Computed values

DFT-HSE06 gives La$_8$Ga$_7$AlO$_{24}$ (P$\bar{1}$) a volume of 11.7 Å³/atom.
DFT-r2SCAN gives the (100) surface of Cu7Ag (Fm-3m) a surface energy of 1.52 J/m2.
DFT-HSE06 predicts that Te2SO7 (Pmn21) has a calculated least direct gap of 5.01 eV.
r2SCAN+rVV10 predicts that ThBe$_2$(10$\bar{1}$1) (P6/mmm) has a work function of 2.83 eV.
r2SCAN+rVV10 predicts that the (001) surface of CrB-type NbB (Cmcm) has a surface energy of 3.64 J/m2.
DFT-r2SCAN predicts that CaGeN(110) (P4/nmm) has a surface energy of 0.54 J/m2.
r2SCAN+rVV10 gives Sc$_5$MgAu$_6$ (Immm) a density of 10.48 g/cm³, an energy above competing phases of 5 meV/atom, a cohesive energy of 4.63 eV/atom and a states at Fermi level of 0.53 per eV per atom.
r2SCAN+rVV10 gives La3Bi2Se (P-3m1) a volume of 33.5 Å³/atom.
When MoSi2 (I4/mmm) is measured, the Young's modulus is 407 GPa. When MoSi2 (tetragonal, I4/mmm) is measured, the shear modulus is 166.5 GPa (about 96% dense, 6.041 g/cc). DFT-r2SCAN gives hexagonal MoSi$_2$ a shear modulus of 165 GPa and a Young's modulus of 397 GPa.
DFT-r2SCAN predicts that InRu$_2$O$_6$(0001) (P$\bar{3}$m1) (remark: on (0001), nearest to In and O) has a barrier to splitting adsorbed H2 in r2SCAN of 0.46 eV, a barrier to splitting gaseous H2 in r2SCAN of 0.402 eV and a transition-state energy for splitting H2 in r2SCAN of 0.40 eV.
RPBE gives La$_2$Pd$_4$Zn$_5$(130) (Fmmm) a surface energy of 0.83 J/m2.
r2SCANh gives Ca23ZnTi4O32 (Cmmm) an energy of formation of -3.22 eV/atom.
DFT-r2SCAN gives Ca8Y7Bi8ZrSe32 (C2/m) an energy of formation of -1.54 eV/atom.
r2SCAN+rVV10 gives Ba$_3$SiO$_5$ (I4/mcm) a density of 5.84 g/cm³, an energy above competing phases of -10 meV/atom and a cohesive energy of 6.09 eV/atom.
DD-r2SCANH with spin-orbit coupling gives Cd$_2$SnSiP$_4$ (I$\bar{4}$) a calculated band gap of 2.12 eV.
DFT-r2SCAN predicts that Ti$_2$AlB$_6$ (P6/mmm) has a density of 4.07 g/cm³, a cohesive energy of 6.29 eV/atom and a states at Fermi level of 0.164 per eV per atom.